Simulation summary

We ran DFT-r2SCAN on AgAu6Zn6 (P6/mmm) and found that its unscreened Drude plasma energy is 6.71 eV, its lowest of the three principal unscreened plasma energies is 6.36 eV, its −ε_1/ε_2 at 633 nm is 1.1, its solar absorptance α_s (opaque) is 23 %, its VLT (10 nm film) is 24 % and its width of the photon-energy range with hyperbolic dispersion is 0.00 eV.
We ran DFT-r2SCAN on AuAgScCa (#216) and found that its unscreened Drude plasma energy is 5.62 eV, its lowest plasmon excitation energy is 11.61 eV, its −ε_1/ε_2 at 633 nm is 0.71, its solar absorptance α_s (opaque) is 35 %, its VLT (10 nm film) is 48 % and its mean ε2 over 800–2500 nm (interband only, no Drude term) is 12.
When Cu3PtLa2 (#25) is calculated with DFT-r2SCAN, the unscreened Drude plasma energy is 4.39 eV, the lowest of the three principal unscreened plasma energies is 3.81 eV, the lowest plasmon excitation energy is 11.64 eV, the −ε_1/ε_2 at 633 nm is 0.38, the solar absorptance α_s (opaque) is 40 % and the VLT (10 nm film) is 37 %.
We ran DFT-r2SCAN on SrAu8Bi3 (R3m) and found that its unscreened Drude plasma energy is 2.45 eV, its lowest of the three principal unscreened plasma energies is 2.39 eV, its lowest plasmon excitation energy is 11.23 eV, its −ε_1/ε_2 at 633 nm is 0.14, its solar absorptance α_s (opaque) is 40 % and its VLT (10 nm film) is 18 %.
When Ba3InGaGe2 (Imm2) is calculated with DFT-r2SCAN, the unscreened Drude plasma energy is 2.12 eV, the lowest of the three principal unscreened plasma energies is 0.68 eV, the lowest plasmon excitation energy is 10.46 eV, the solar absorptance α_s (opaque) is 58 %, the VLT (10 nm film) is 28 % and the width of the photon-energy range with hyperbolic dispersion is 0.22 eV.
When PdLa4N (#15) is calculated with DFT-r2SCAN, the unscreened Drude plasma energy is 2.16 eV, the lowest of the three principal unscreened plasma energies is 2.00 eV, the lowest plasmon excitation energy is 11.18 eV, the −ε_1/ε_2 at 633 nm is 0.39, the solar absorptance α_s (opaque) is 41 % and the VLT (10 nm film) is 36 %.
We ran DFT-r2SCAN on Sn3In8 (#12) and found that its unscreened Drude plasma energy is 8.64 eV, its lowest of the three principal unscreened plasma energies is 8.51 eV, its lowest plasmon excitation energy is 11.62 eV, its −ε_1/ε_2 at 633 nm is 1.6, its solar absorptance α_s (opaque) is 13 % and its VLT (10 nm film) is 12 %.
When PdWTi2 (#123) is calculated with DFT-r2SCAN, the unscreened Drude plasma energy is 4.96 eV, the lowest of the three principal unscreened plasma energies is 4.29 eV, the lowest plasmon excitation energy is 13.84 eV, the −ε_1/ε_2 at 633 nm is 0.07, the solar absorptance α_s (opaque) is 36 % and the VLT (10 nm film) is 12 %.
We ran DFT-r2SCAN on NiSb3 (#204) and found that its unscreened Drude plasma energy is 3.79 eV, its lowest plasmon excitation energy is 16.29 eV, its −ε_1/ε_2 at 633 nm is 0.08, its solar absorptance α_s (opaque) is 41 %, its VLT (10 nm film) is 18 % and its mean ε2 over 800–2500 nm (interband only, no Drude term) is 28.
We ran DFT-r2SCAN on In15GaSn4 (P4/mmm) and found that its unscreened Drude plasma energy is 8.64 eV, its lowest of the three principal unscreened plasma energies is 8.30 eV, its lowest plasmon excitation energy is 11.55 eV, its −ε_1/ε_2 at 633 nm is 2.1, its solar absorptance α_s (opaque) is 11 % and its VLT (10 nm film) is 13 %.
When InBa2Sb2 (#36) is calculated with r2SCAN+rVV10, the unscreened Drude plasma energy is 1.79 eV, the lowest of the three principal unscreened plasma energies is 1.04 eV, the lowest plasmon excitation energy is 10.40 eV, the interband absorption edge is 0.32 eV, the solar absorptance α_s (opaque) is 64 % and the VLT (10 nm film) is 39 %.
When CaC18 (#189) is calculated with r2SCAN+rVV10, the unscreened Drude plasma energy is 4.42 eV, the lowest of the three principal unscreened plasma energies is 0.27 eV, the lowest plasmon excitation energy is 6.30 eV, the −ε_1/ε_2 at 633 nm is 0.71, the solar absorptance α_s (opaque) is 50 % and the VLT (10 nm film) is 80 %.
We ran DFT-r2SCAN on Be13Dy (#226) and found that its unscreened Drude plasma energy is 4.23 eV, its lowest plasmon excitation energy is 17.68 eV, its solar absorptance α_s (opaque) is 46 %, its VLT (10 nm film) is 28 % and its mean ε2 over 800–2500 nm (interband only, no Drude term) is 19.
We ran DFT-r2SCAN on Ga3Ir4MgLa2 (#115) and found that its unscreened Drude plasma energy is 3.42 eV, its lowest of the three principal unscreened plasma energies is 3.30 eV, its lowest plasmon excitation energy is 13.70 eV, its solar absorptance α_s (opaque) is 44 %, its VLT (10 nm film) is 20 % and its width of the photon-energy range with hyperbolic dispersion is 0.00 eV.
We ran DFT-r2SCAN on Sr5Mg4Zn (P4/mmm) and found that its unscreened Drude plasma energy is 4.24 eV, its lowest plasmon excitation energy is 8.86 eV, its −ε_1/ε_2 at 633 nm is 0.45, its solar absorptance α_s (opaque) is 34 %, its VLT (10 nm film) is 38 % and its width of the photon-energy range with hyperbolic dispersion is 0.00 eV.
We ran r2SCAN+U on UEu2F8 (#139) and found that its unscreened Drude plasma energy is 0.26 eV, its lowest of the three principal unscreened plasma energies is 0.14 eV, its lowest plasmon excitation energy is 0.17 eV, its interband absorption edge is 9.25 eV, its transparency bandwidth above the plasmon resonance is 9.07 eV and its solar absorptance α_s (opaque) is 94 %.
When ZnCu2Ni2 (#12) is calculated with DFT-r2SCAN, the unscreened Drude plasma energy is 5.85 eV, the lowest of the three principal unscreened plasma energies is 5.63 eV, the lowest plasmon excitation energy is 11.12 eV, the −ε_1/ε_2 at 633 nm is 0.41, the solar absorptance α_s (opaque) is 35 % and the VLT (10 nm film) is 26 %.
When Ti6PdAs2 (P-62m) is calculated with DFT-r2SCAN, the unscreened Drude plasma energy is 3.10 eV, the lowest of the three principal unscreened plasma energies is 2.08 eV, the lowest plasmon excitation energy is 9.68 eV, the −ε_1/ε_2 at 633 nm is 0.12, the solar absorptance α_s (opaque) is 41 % and the VLT (10 nm film) is 23 %.
When AlAu4Ag4 (#139) is calculated with DFT-r2SCAN, the unscreened Drude plasma energy is 7.39 eV, the lowest of the three principal unscreened plasma energies is 7.05 eV, the −ε_1/ε_2 at 633 nm is 3.3, the solar absorptance α_s (opaque) is 17 %, the VLT (10 nm film) is 48 % and the width of the photon-energy range with hyperbolic dispersion is 0.00 eV.
We ran DFT-r2SCAN on CaIr6Al12 (R-3m) and found that its unscreened Drude plasma energy is 3.55 eV, its lowest of the three principal unscreened plasma energies is 3.32 eV, its lowest plasmon excitation energy is 18.63 eV, its solar absorptance α_s (opaque) is 48 %, its VLT (10 nm film) is 34 % and its width of the photon-energy range with hyperbolic dispersion is 0.00 eV.
We ran DFT-r2SCAN on TcV5Si2 (#115) and found that its unscreened Drude plasma energy is 1.86 eV, its lowest plasmon excitation energy is 20.96 eV, its solar absorptance α_s (opaque) is 37 %, its VLT (10 nm film) is 13 %, its width of the photon-energy range with hyperbolic dispersion is 0.00 eV and its mean ε2 over 800–2500 nm (interband only, no Drude term) is 58.
When PdCaSi (#62) is calculated with DFT-r2SCAN, the unscreened Drude plasma energy is 4.12 eV, the lowest of the three principal unscreened plasma energies is 3.50 eV, the lowest plasmon excitation energy is 2.25 eV, the transparency bandwidth above the plasmon resonance is 0.00 eV, the −ε_1/ε_2 at 633 nm is 0.54 and the solar absorptance α_s (opaque) is 41 %.
When GaTi2HfC (#123) is calculated with DFT-r2SCAN, the unscreened Drude plasma energy is 3.11 eV, the lowest plasmon excitation energy is 17.75 eV, the solar absorptance α_s (opaque) is 52 %, the VLT (10 nm film) is 20 %, the width of the photon-energy range with hyperbolic dispersion is 0.00 eV and the mean ε2 over 800–2500 nm (interband only, no Drude term) is 18.
We ran DFT-r2SCAN on Zr3Pd2Cu (P4/mmm) and found that its unscreened Drude plasma energy is 4.79 eV, its lowest of the three principal unscreened plasma energies is 4.72 eV, its lowest plasmon excitation energy is 12.24 eV, its −ε_1/ε_2 at 633 nm is 0.91, its solar absorptance α_s (opaque) is 35 % and its VLT (10 nm film) is 45 %.
When SrAu2Ge (Cmcm) is calculated with DFT-r2SCAN, the unscreened Drude plasma energy is 3.56 eV, the lowest of the three principal unscreened plasma energies is 2.67 eV, the lowest plasmon excitation energy is 12.41 eV, the solar absorptance α_s (opaque) is 45 %, the VLT (10 nm film) is 24 % and the width of the photon-energy range with hyperbolic dispersion is 0.00 eV.
When Y3Pd2AuIn3 (P-62m) is calculated with DFT-r2SCAN, the unscreened Drude plasma energy is 3.66 eV, the lowest of the three principal unscreened plasma energies is 2.79 eV, the lowest plasmon excitation energy is 11.93 eV, the solar absorptance α_s (opaque) is 44 %, the VLT (10 nm film) is 23 % and the width of the photon-energy range with hyperbolic dispersion is 0.00 eV.
When BiLa2Te (#166) is calculated with r2SCAN+rVV10, the unscreened Drude plasma energy is 3.77 eV, the lowest of the three principal unscreened plasma energies is 3.68 eV, the lowest plasmon excitation energy is 1.16 eV, the transparency bandwidth above the plasmon resonance is 0.19 eV, the solar absorptance α_s (opaque) is 62 % and the VLT (10 nm film) is 48 %.
When In2Au6Cu (#136) is calculated with DFT-r2SCAN, the unscreened Drude plasma energy is 6.89 eV, the −ε_1/ε_2 at 633 nm is 1.4, the solar absorptance α_s (opaque) is 21 %, the VLT (10 nm film) is 31 %, the width of the photon-energy range with hyperbolic dispersion is 0.00 eV and the mean ε2 over 800–2500 nm (interband only, no Drude term) is 49.
We ran DFT-r2SCAN on Ga2Cu2PdNiTi2 (#115) and found that its unscreened Drude plasma energy is 3.04 eV, its lowest of the three principal unscreened plasma energies is 2.95 eV, its lowest plasmon excitation energy is 14.95 eV, its solar absorptance α_s (opaque) is 49 %, its VLT (10 nm film) is 31 % and its width of the photon-energy range with hyperbolic dispersion is 0.00 eV.
We ran DFT-r2SCAN on FeB-type HfSi and found that its unscreened Drude plasma energy is 2.98 eV, its lowest plasmon excitation energy is 19.21 eV, its solar absorptance α_s (opaque) is 45 %, its VLT (10 nm film) is 26 %, its width of the photon-energy range with hyperbolic dispersion is 0.00 eV and its mean ε2 over 800–2500 nm (interband only, no Drude term) is 41.
We ran r2SCAN+rVV10 on In4IrS2 (#12) and found that its unscreened Drude plasma energy is 2.66 eV, its lowest of the three principal unscreened plasma energies is 1.07 eV, its lowest plasmon excitation energy is 14.07 eV, its interband absorption edge is 0.40 eV, its solar absorptance α_s (opaque) is 59 % and its VLT (10 nm film) is 48 %.
We ran DFT-r2SCAN on AlPtRhTi (#119) and found that its unscreened Drude plasma energy is 2.92 eV, its lowest of the three principal unscreened plasma energies is 2.16 eV, its lowest plasmon excitation energy is 14.95 eV, its solar absorptance α_s (opaque) is 47 %, its VLT (10 nm film) is 17 % and its width of the photon-energy range with hyperbolic dispersion is 0.00 eV.